{"compound": "α-cristobalite SiO2(101) with single silanols (one OH per surface Si) at 4.9 per nm²", "system": "reaction O-H* + SbBr3 → O-SbBr2* + HBr (first ligand exchange), periodic surface cell, 1.63 nm²", "method": "HSE06-D3(BJ)//r2SCAN+rVV10", "remark": "not checked against measurements", "precursor-state adsorption energy before reaction (negative = bound) [eV]": -0.90, "reaction energy after desorption of the gaseous product, relative to the separated reactants [eV]": 0.25, "E_rxn at the most stable site found (separated products vs. separated reactants) [eV]": 0.04, "E(adsorbed products) − E(separated reactants), before desorption [eV]": -0.36, "E_des of the gaseous product [eV]": 0.60}
{"compound": "wurtzite AlN", "space_group": "P63mc", "system": "Ga–N defect pair (Ga_Al–N_i), charge +3, C1 symmetry, local vibrational mode: the only one, mainly a stretch of N-N", "method": "r²SCAN", "remark": "the structure may be metastable in r2SCAN", "fractional contribution to the kinetic energy of the mode from one nitrogen atom located 1.13 Å from the defect nitrogen": 0.52, "kinetic energy distribution (KED) fraction for the N atom in the defect": 0.48, "polar angle θ of the displacement relative to c (defect N) [°]": 60}
{"compound": "wurtzite ZnO", "system": "Ag–F defect pair (Ag_Zn–F_O), charge +1, spin 1/2, about Cs symmetry, nucleus: Zn with 4 O at 1.96 to 1.98 Å, 3.53 Å from the atom with the most spin", "method": "DD-PBE0 on HSE06 geometries", "remark": "the isotropic part lacks core polarization", "a_iso(⁶⁷Zn) [MHz]": -4.68, "b(⁶⁷Zn) (hyperfine convention A∥ = a + 2b) [MHz]": 0.92}
{"compound": "the aqueous equilibrium [Pt(OH)4(H2O)2] + CH3N5 ⇌ [Pt(CH3N5)(OH)4(H2O)] + H2O", "system": "ligand, in any protonation state: 5-aminotetrazolate", "method": "ωB97M-V/SMD//B3LYP-D4 with no outer waters", "remark": "not checked against measurements, and ωB97M-V/SMD's mean absolute error on binding constants is 9.3 log units", "log10(Keq) at T = 25 °C": 8.1, "standard free energy of reaction (ΔG°_r, 25 °C) [kJ/mol]": -46.3}
{"compound": "Si(100)-(2×1), with one NH2 and one H on each dimer, and every NH2 on the same side of the row", "system": "band of the rock of NH2 bonded to Si (3 modes per cell) at the reacting site after the step N-H* + MoO2Cl2 → N-MoO2Cl* + HCl, 1.2 nm² cell", "method": "PBEsol", "remark": "the product may have lower forms", "harmonic vibrational frequency (intensity-weighted average) [cm-1]": 824}
{"compound": "H3O⁺-assisted scission of the Hf–O bond of Hf(OH)3–OTi(OH)3, a cluster model of doped or mixed HfO2, by HF in aqueous solution", "system": "3 additional explicit water molecules, 1 M preassociated etchant, incoming ligand binds to the metal first", "method": "ωB97M-V/SMD//B3LYP-D4", "remark": "this method missed its lab check; includes the metal's uptake of water; the metal may hold too few waters; forms with a further bridge, which can be much lower, were left out", "product-complex free energy at 25 °C, referenced to the free reactants [kJ/mol]": -113.9}
{"compound": "product complex of the gas-phase ligand exchange MoOCl4 + Al(N(CH3)2)3 → MoO(N(CH3)2)Cl3 + Al(N(CH3)2)2Cl", "system": "total electron spin 0", "method": "PW6B95-D3(BJ)//ωB97X-D3(BJ)", "remark": "not checked against measurements", "H(298 K) − ΣH(free reactants, 298 K) [kJ/mol]": -103.8}
{"compound": "zinc-blende BP", "space_group": "F-43m", "system": "H on P's site, charge -1, 1 unpaired electron, H relaxed off the site, no free-carrier scattering, 1e20 defects/cm³, 300 K, relaxation-time approximation", "method": "r2SCAN + T-matrix and Boltzmann transport", "remark": "this method missed its lab check on dopants that give free carriers; leaves out scattering by the defect's spin or reorientation", "cut-off frequency below which phonon modes account for 50% of the lattice heat conduction [THz]": 3.5, "phonon MFP Λ at κ_cum/κL = 50% [nm]": 560}
{"compound": "C", "space_group": "Fd-3m", "system": "Ge on C's site next to Mg on C's site, net spin 1 μB at charge +1 and 0 μB at charge 0", "method": "HSE06", "remark": "it has rearranged away from the named sites; such barriers missed their lab check, and real ones can be far lower", "Marcus barrier for hole capture in charge state 0 [eV]": 0.17}
{"compound": "a-In–Ga–Zn–O with cation ratio In:Ga:Zn = 3:1:1", "system": "In atom (bonded to 5 O; 2.68 Å from the defect) at interstitial H (charge -1; as a hydroxyl; nearest metals In at 2.4 Å, In at 2.7 Å, In at 2.7 Å, In at 3.0 Å and Ga at 3.2 Å)", "method": "LAK on r2SCAN geometries", "remark": "such values missed their lab check, which had only other elements; a learned potential made the glass; the structure isn't a minimum in HSE06; it may ionize in a larger cell; metals trap two of the electrons, and in HSE06 such forms are almost never as stable as charge +1", "C_Q (e²qQ/h) of ¹¹⁵In [MHz]": 255}
{"compound": "O vacancy with added N near the amorphous Al2O3/amorphous InGa3Zn2O8 interface", "system": "distance from interface 2 into the amorphous InGa3Zn2O8: 0.8 Å", "method": "HSE06", "remark": "one site in one model; the passivant doesn't stay bonded at the defect; includes a wider rearrangement of the stack; an unsure charge correction; this method missed its lab check", "+5/+4 CTL referenced to the VBM of amorphous InGa3Zn2O8 [eV]": 1.85}
{"compound": "bare GaAs(110)", "system": "F atom (bonded to Mo; one of 6 alike) of intact adsorbed MoF6, coverage 0.74 per nm²", "method": "r2SCAN on r2SCAN+rVV10 geometries", "Bader atomic charge q(F) in the electronic ground state [e]": -0.70, "difference between the highest and lowest initial-state F 1s shifts of like atoms [eV]": 0.46}